First-principles data

formula; space group; functional; bulk elastic modulus [GPa]
Ba2MnO3; C2/c; DFT-r2SCAN; 80
Mg2O9V4; P-1; r2SCAN+U; 196